Compound & Space group & System & Theory & Result \\
\hline
intermetallic CoCu(100) surface & C2/m, No. 12 & d_slab = 4.0 Å & r2SCAN & net moment 0.87 μB/atom \\
rocksalt NbC & - & Sn_{Nb} defect, with 12.5% tin & PBE & lattice constant a 4.517 Å; mean distance from the doped site to its 6 nearest neighbours 2.279 Å; change in volume per atom 2.290 % \\
intermetallic Hf3Zr2Sn & Pmm2, No. 25 & - & PBEsol & lattice constant a 3.183 Å; lattice constant b 15.16 Å; lattice constant c 5.388 Å \\
tin molybdenum sulfide (SnMoS4) & P-6m2, No. 187 & Cu_{Sn} defect, 1 of 4 replaced & PBE+D3(BJ) & substitution energy 0.99 eV \\